scandium tantalate (space group I-4m2), (100) surface, 3.9 Å film / DFT (PBE) / electron affinity: 3.24 eV
lanthanum aluminum germanide (space group I4_1md), (110) surface, 7.7 Å film / MACE-MPA-0 (machine-learned potential) / surface energy: 0.89 J/m²
Ag3O4 (space group P21/c), (010) surface, 4.6 Å film / MACE-MPA-0 (machine-learned potential) / surface energy: 0.74 J/m²
BiSbTe3 (space group R3m), sheet, 1 layer / r2SCAN+rVV10 / electron effective mass: 0.11 electron masses
SrCdGeTe4 (space group P-42m), (100) surface, 21.0 Å film / DFT (PBE) / surface energy: 0.13 J/m²
ordered Hf0.5Ti0.5GeSi (space group F222), (110) surface, 6.4 Å film / r2SCAN meta-GGA / density of states within about 0.2 eV of the Fermi level: 0.413 states/eV per atom
NbSSe (space group P3m1), nanosheet, 2 layers / PBE+D3(BJ) / cleavage energy: 0.66 J/m²
SnPbSi3Ge5 (space group Cm) / DFT (PBE) / density: 5.069 g/cm³ / mean distance to the nearest neighbour: 2.483 Å / lattice constant a: 13.73 Å / lattice constant b: 4.135 Å / lattice constant c: 10.21 Å / β of the conventional cell: 119.0 °
ordered Hf0.5Ti0.5O2 (space group P2/c), (001) surface, 5.1 Å film / HSEsol / theoretical smallest direct gap: 4.579 eV
HfPtGe2 (space group Pmn2_1), (100) surface, 3.9 Å film / DFT (PBEsol) (remark: doubtful: the gap is so narrow that the bands may be crossed or inverted) / theoretical smallest direct gap: 0.060 eV
TaP (space group P-6m2), (11-20) surface, 11.6 Å film / r2SCAN meta-GGA (remark: doubtful: it includes the strain energy of another functional's geometry) / surface energy: 2.69 J/m²
CrMnTe2 (space group P-3m1), (10-10) surface, 10.6 Å film / DFT (PBE) / work function: 4.43 eV
Bi4InSbTe9 (space group Cm) / PBE+D3(BJ) / volume: 32.7 Å³ per atom
CoPAs2Cl2 (space group C2) / rev-vdW-DF2 / lattice constant a: 12.46 Å / lattice constant b: 6.686 Å / lattice constant c: 6.826 Å / density: 3.999 g/cm³ / mean distance to the nearest neighbour: 2.254 Å / β of the conventional cell: 114.9 °
WSSe (space group Cm) / PBE+D3(BJ) / volume: 18.6 Å³ per atom
bismuth telluride (space group R-3m), nanosheet, 3 layers / DFT-LDA / theoretical smallest direct gap: 0.446 eV; vs experimental value: bulk Bi2Te3 (R-3m): smallest direct gap = 0.18 eV
scandium aluminate (space group R3c), (11-20) surface, 7.6 Å film / DFT (PBEsol) / surface energy: 1.60 J/m²
Nb2SC MAX phase (space group P63/mmc) / r2SCAN meta-GGA (remark: doubtful: it includes the strain energy of another functional's geometry) / formation energy: -0.97 eV per atom
ordered MoSe1.5Te0.5 (space group P3m1), Bi-for-Mo substitution (next to 6 Se), 1 in 8 / DFT-LDA (remark: doubtful) / net spin moment of the cell: 0.231 μB / largest spin moment on one atom: 0.050 μB
Rb2CaSnCl6 (space group R3), Sr-for-Rb substitution (site 1 of 2), 1 in 6 / DFT (PBEsol) / theoretical widest gap near the Fermi level: 1.988 eV / theoretical gap between filled and empty levels: 1.038 eV
ordered AlP0.2As0.8 (space group I-4m2) / PBE0 / theoretical widest gap near the Fermi level: 2.898 eV / theoretical gap between filled and empty levels: 2.898 eV
O1-lithium titanium disulfide, (10-10) surface, 5.9 Å film / DFT (PBEsol) / mean distance to the nearest neighbour: 2.403 Å / distance between the film's outermost nuclei: 4.853 Å / shortest distance between two atoms: 2.363 Å
ordered Zr0.5Ti0.5SiO4 (space group Pm), N-for-O substitution (site 5 of 6), 6.25% N / DFT (PBEsol) / lattice constant a: 5.239 Å / lattice constant b: 5.779 Å / lattice constant c: 7.708 Å / mean distance from the doped site to its 2 nearest neighbours: 1.704 Å / change in volume per atom: 3.206 %
HfSnS2Se2, neutral missing Hf atom in a sheet, 36-atom cell / DFT (PBEsol) / height between the outermost atoms: 4.178 Å / mean outward shift of the defect site's first shell of neighbours: -0.262 Å / largest shift of a host atom: 0.727 Å
ordered Hf0.25Zr0.75C (space group Cmmm) / optB88-vdW / volume: 12.8 Å³ per atom
CsCl-type ZnAg, neutral interstitial B atom, 32-atom cell / DFT (PBE) / largest shift of a host atom: 0.449 Å
delafossite copper indium oxide (space group R-3m), N-for-O substitution, 1 in 14 / PBE+D3(BJ) (remark: doubtful: it includes the strain energy of another functional's geometry) / substitution energy: 3.75 eV
ordered Al0.5Ga0.5Te, nanosheet / DFT (PBEsol) / electron affinity: 3.60 eV
InGaAlAs3 (space group P3m1), (11-20) surface, 6.2 Å film / HSE06 hybrid DFT / electron affinity: 4.51 eV
zinc-blende FeN (space group F-43m), (110) surface, 6.0 Å film / WC / surface energy: 1.75 J/m²
ZrSiC2 (space group P6_3mc) / HSE06@PBE / theoretical band gap: 1.60 eV
GeSiO4 (space group P2/c), (001) surface, 9.3 Å film / vdW-DF-C09 / theoretical smallest direct gap: 2.969 eV